formula & space group & functional & density of states at the Fermi level [per eV per atom] \\
\hline
Sr-Mn-Pt-Ga compound Sr2MnPt4Ga3 & P-4m2 & r2SCAN meta-GGA & 0.46 \\
strontium nickel arsenide (SrNi2As2) & I4/mmm & r2SCAN meta-GGA & 0.63 \\